Simulation summary

Compound, Symmetry, Method, "Product of resistivity and electron mean free path, averaged over directions [10⁻¹⁶ Ω m²]", Product of resistivity and electron mean free path in the ab plane [10⁻¹⁶ Ω m²], out-of-plane (c-axis) ρλ product [10⁻¹⁶ Ω m²], ν_VRH, Polycrystalline longitudinal elastic wave velocity vl [km s⁻¹], Transverse sound velocity vt of the polycrystalline aggregate [km s⁻¹]
MgTaNi2, P4/mmm, DFT-PBEsol, 12.37, 11.54, 14.45, 0.299, 4.526, 2.423
lutetium zirconium nitride LuZrN2, R-3m, DFT-PBEsol, 10.95, 11.09, 10.69, 0.202, 6.774, 4.138